Q: What does r²SCAN give for ReFeSi (P3m1)?
A: The E_form is -0.1 eV/atom.